Calculated properties

Si-I, aluminum-vacancy complex (Al_Si–V_Si), N↑ − N↓ equivalent to 0 μB at q = +1 and 1 μB at q = 0 by HSE06 (remark: such barriers missed their lab check, and real ones can be far lower) => Marcus barrier for electron capture in charge state +1 1.48 eV, classical hole capture barrier at charge 0 from the configuration coordinate diagram 0.21 eV, nonradiative hole capture barrier in the Marcus approximation, charge state 0 before capture 0.03 eV